Calculated properties

Crystal	Symmetry	System	Method	Remark	True compressive stress at 8% compression [GPa]	True compressive stress at 10% compression [GPa]	True compressive stress at 12% compression [GPa]	True compressive stress at 14% compression [GPa]	True compressive stress at 15% compression [GPa]
Ru	Fm-3m	in compression along [110], other stresses relaxed	RPBE	past the first instability in r2SCAN	51.3	68.2	86.0	103.4	105.6